{"compound": "Ag3Sb", "space_group": "Pmm2", "system": "+0.5% isotropic strain within the (001) plane", "method": "DFT (PBEsol)", "DOS near EF (about ±0.2 eV) [states/eV per atom]": 0.274, "average in-plane stress (tensile positive) [GPa]": 0.585}
{"compound": "1T-TiSSe", "method": "r2SCAN+rVV10", "DOS near EF (about ±0.2 eV) [states/eV per atom]": 0.156, "average electron speed at the Fermi level [10⁵ m/s]": 3.383}